Computed values

When the (001) facet of ZrCoSi (Pnma) (slab thickness = 14.1 Å) is calculated with SG4, the work function is 3.3 eV. We ran DFT (r2SCAN) on the (001) facet of Ti2BN (Cmcm) (slab thickness = 7.5 Å) and found that its density of states within about 0.2 eV of the Fermi level is 0.578 states/eV per atom. When the neutral Se_{Hf} defect in HfZrS2Se2 (P2_1/m) (vs. pure elements, 24 atoms/cell) is calculated with DFT (LDA) (remark: doubtful: it includes the strain energy of another functional's geometry), the formation energy is 5.2 eV. When Si substituting for Ge in Ba2Mg6Ge3 (P31m) (1 in 9) is calculated with SevenNet-0 (machine-learned potential), the substitution energy is 0.5 eV. When the (110) facet of Mg4AgIn5 (P4/mmm) (slab thickness = 9.1 Å) is calculated with hybrid DFT (HSE06) (remark: doubtful), the density of states within about 0.2 eV of the Fermi level is 0.449 states/eV per atom. When WPd5Cu4 (P4/mmm) is calculated with optB88-vdW, the density of states within about 0.2 eV of the Fermi level is 0.584 states/eV per atom. When In3GaP2Sb2 (R3m) is calculated with hybrid DFT (HSE06), the density of states within about 0.4 eV of the Fermi level is 0.024 states/eV per atom. When CrTiHfN3 (P3m1) is calculated with HSE03 (remark: not the ground state), the magnetic moment is 0.4 μB per atom. We ran hybrid DFT (HSE06) on the neutral v_{Y} defect (3-fold site) in Y5Ga2Sn (Fmmm) (32-atom supercell) and found that its density of states within about 0.4 eV of the Fermi level is 0.607 states/eV per atom. We ran hybrid DFT (HSE06) on the (100) surface of BaCaCdAs2 (Cmc21) (6.6 Å film) and found that its ionization energy is 4.0 eV. When the (010) facet of Y3Si (Pnma) (slab thickness = 4.5 Å) is calculated with SevenNet-l3i5 (machine-learned potential), the surface energy is 0.8 J/m². We ran hybrid DFT (HSE06) on S substituting for O in CuAuO2 (P63/mmc) (1 in 16) and found that its substitution energy is 1.6 eV.